harmonic transition-state theory on optB88-vdW//rev-vdW-DF2 run on decomposition of surface-bound CH3C(C)C(C)CH2 to surface-bound CH2C(C)C(C)CH2 and H on Ru(0001) with 3.9 coadsorbed O atoms per nm², 1.02 nm² cell (remark: the same calculation in rev-vdW-DF2 missed its lab check on clean surfaces' barriers; the layer rearranges into a higher form than its reference, and a lower one may exist) finished: log10 of the forward rate constant in s⁻¹ (200 °C) = 2.1, log10 of the forward rate constant in s⁻¹ (300 °C) = 3.9, log10 of the forward rate constant in s⁻¹ (400 °C) = 5.2, log10 of the backward rate constant in s⁻¹ (300 °C, per site at unit coverages) = 6.6